DFT results

GaLa4Mg3 (space group R-3m) | r2SCAN (remark: without LO-TO splitting) | ω_max(Γ) 206 cm^-1
Bi2CsKO4 (space group C2) | r2SCAN | ε∞ (isotropic average) 3.672 | directionally averaged long-wavelength refractive index 1.916
Cu2InO4Sc (space group P2/m) | r2SCAN | mean bond length between the Sc site and its 6 nearest neighbours 2.130 Å
Ni3Rh2 (space group Immm), under biaxial strain of -1.5% in the (100) plane, other dimensions fixed | r2SCAN | lowest optical phonon frequency at Γ (imaginary shown as negative) 111.0 cm^-1
AgSr (space group Pm-3m), lattice parameters set to SrMg values | r2SCAN | mean distance to the closest neighbouring atom 3.635 Å | mean bond length between the Ag site and its 8 nearest neighbours 3.635 Å
zinc-blende GeSi, uniaxially strained by -0.5% along [110] | rSCAN | volume 21.4 Å^3/atom
InAl3Sb4 (space group P-43m), at 3 GPa | PBEsol (remark: without LO-TO splitting) | ω_max(Γ) 339 cm^-1
Mo2V3 (space group I4/mmm), lattice parameters set to Ti3Mo2 values | PBEsol | electronic density of states near the Fermi level (within about 0.2 eV) 1.135 states/eV per atom | direction-averaged ωp 6.029 eV | free-carrier plasma energy in the ab plane 6.336 eV | c-axis Drude plasma frequency 5.361 eV | direction-averaged ρλ 6.612 10⁻¹⁶ Ω m² | ρ0λ within the basal plane 5.912 10⁻¹⁶ Ω m²
Ba2CaSiO (space group C2/m) | r2SCAN | ρ_calc 4.296 g cm⁻³ | mean distance to the closest neighbouring atom 2.707 Å | a-axis length 9.676 Å | lattice constant b 10.64 Å | c lattice constant 7.226 Å | conventional-cell β 131.8 deg
Hf3Zr (space group P-6m2) | PET-OMat-S (machine-learned potential) | incompressibility 102 GPa
Al2AsBP2 (space group I-4m2), (001) plane strained biaxially by -0.8% | r2SCAN | energy relative to the unstrained structure 1.299 meV/atom | average of the two in-plane principal stresses (tension taken as positive) -1.425 GPa
CdCo3O4 (space group P-4m2) | rev-vdW-DF2 (remark: not the ground state) | electronic density of states near the Fermi level (within about 0.2 eV) 0.853 states/eV per atom | spin polarization near the Fermi level -46.10 % | largest local spin magnetic moment μ_spin 2.368 Bohr magnetons